First-principles data

We ran r2SCAN+U on orthorhombic MgNi2O4 in Imma (species: CO2 H2O) and found that its energy released on CO2 uptake is 1.12 eV per molecule, its relative mass taken up as CO2 in the first step is 21.4 %, its energy released on H2O uptake is 0.81 eV per molecule and its relative mass taken up as H2O in the first step is 8.8 %.